Simulation summary

1. HfTiSnS6 (space group P3m1, no. 156): AK13 (remark: doubtful) electron effective mass 0.68 m_e
2. HfV3Ga2C2 (space group P3m1, no. 156): BLYP density of states within about 0.2 eV of the Fermi level 0.539 states/eV per atom
3. ordered ZrMo1.5W0.5O8 (space group P1, no. 1), -1% biaxial strain parallel to (001): r²SCAN lattice constant a 6.921 Å, lattice constant b 6.927 Å, lattice constant c 7.489 Å, density 5.325 g/cm³, mean distance to the nearest neighbour 1.832 Å, shortest distance from W to its first shell of neighbours 1.718 Å
4. MgNi2O3 (space group C2/m, no. 12): optPBE-vdW (remark: doubtful: it includes the strain energy of another functional's geometry) formation energy -1.55 eV/atom
5. Ta7Co (space group Pm-3, no. 200): N12-SX density of states within about 0.2 eV of the Fermi level 0.556 states/eV per atom
6. K2TlAs (space group Amm2, no. 38): WC formation energy -0.28 eV/atom
7. W2Pd2AgAu (space group Imma, no. 74), under 8 GPa: r²SCAN longest distance from Au to its first shell of neighbours 2.904 Å, change in volume -3.657 %
8. C5H5BrClN (space group Pca2_1, no. 29), under 2 GPa: LDA electron effective mass 2.58 m_e